## CaAu2 in Imma
GGA-PBEsol results
remark: not checked against measurements
squared Drude plasma energy (along a): 35.1 eV²
squared Drude plasma energy (along b): 21.8 eV²
squared Drude plasma energy (along c): 26.8 eV²

## CaNiIn4 in No. 63
RPBE results
remark: not checked against measurements
squared Drude plasma energy (along a): 30.0 eV²
squared Drude plasma energy (along b): 17.8 eV²
squared Drude plasma energy (along c): 21.8 eV²